First-principles data

crystal & symmetry & case & method & remark & result \\
\hline
Cu2SnSeS2 & Cmc21 & (001) surface, ending in 2 S over Se and, on the other side, ending in 2 Cu over Sn & r2SCAN meta-GGA & - & surface energy γ̄ (mean of top and bottom surfaces) 0.32 J/m²; average tensile surface stress (τ_11 + τ_22)/2 0.5 N/m \\
Sr₃ScP₃ & P2₁/c, no. 14 & Sr-site Tb (Tb_{Sr}), 4e (0.31, 0.74, 0.79), under optimal growth conditions for forming this defect & r2SCAN+rVV10 with HSE06 band edges & further charges may be stable & formation energy ΔE_f with the Fermi level at the center of the bandgap 0.41 eV \\
RhH & Fm3̄m, no. 225 & (100)-oriented surface, terminated by RhH over RhH & r2SCAN meta-GGA & - & sphere-integrated magnetisation of the outermost rhodium atoms 0.33 μB \\
Mg3NiO4 & Pm-3m & (100) surface, ending in MgNiO2 over Mg2O2, from the bulk band edges & r2SCAN+U & - & ionization potential 5.44 eV \\